Calculated properties

* TaNbW2Se6S2 [Pm]: r2SCAN+D3(BJ) mean bond length at the Se site for 3-fold coordination 2.563 Å, mean bond length at the S site for 3-fold coordination 2.432 Å
* TaNbC [C2/m], under +1.5% of biaxial strain in the (11-20) plane: DFT (PBEsol) calculated energy gap between occupied and unoccupied states 0.000 eV
* As2S3 [P-1], nanosheet, 2 layers: PBE+D3(BJ) electron effective mass 1.36 m_0
* fcc Ru, (111) surface, 11.0 Å film: DFT (r2SCAN) density of states within about 0.2 eV of the Fermi energy 1.246 states/eV per atom
* CdHgGa2Al2Te8 [C2]: SevenNet-0 (machine-learned potential) formation enthalpy -0.41 eV atom⁻¹
* HfCo2 [Fd-3m], Zn(Co), 1 in 16: DFT (PBEsol) (remark: doubtful) substitutional energy 0.30 eV
* AgCuS [Cmcm], (010) surface, 10.1 Å film: DFT (r2SCAN) ionization energy 4.95 eV
* TaNbC2 [P4/mmm], Hf substituting for Nb, 1 in 8: vdW-DF-cx (remark: doubtful: it includes the strain energy of another functional's geometry) substitutional energy -0.94 eV
* NaLiSiH6 [F-43m], (110) surface, 5.0 Å film: DFT (r2SCAN) surface energy per unit area 0.42 J m⁻²
* Ba2CaHf2ZrO9 [Amm2]: SevenNet-l3i5 (machine-learned potential) formation enthalpy -3.29 eV atom⁻¹
* Al5PAs4 [Imm2], (100) surface, 6.0 Å film: DFT (PBEsol) surface energy per unit area 0.90 J m⁻²
* WMoS3Se [Cm], nanosheet, 2 layers: DFT (LDA) (remark: doubtful) ionization energy 5.87 eV
* Pt2GeSi, (100)-cut slab, about 7 Å thick (on the ordered crystal's own axes): HSE03 calculated band gap 0.00 eV
* zinc blende HgTe, Sb(Te), 12.5% Sb: DFT (PBE) cell parameter a 6.639 Å, ⟨d⟩ from the doped site to its 4 NNs 2.769 Å, relative change in volume per atom -0.787 %
* CsInI2 [P-3m1]: DFT (PBE) cell parameter a 5.175 Å, c-axis length 8.939 Å, mass density 4.016 g/cm³, average distance from each atom to its closest neighbor 3.663 Å, mean bond length at the In site for 6-fold coordination 3.590 Å
* MgCdIn4O8 [F-43m], neutral Mg-on-In antisite, 28-atom cell: DFT (PBEsol) calculated largest spacing between adjacent energy levels near the Fermi level 1.538 eV, calculated energy gap between occupied and unoccupied states 0.000 eV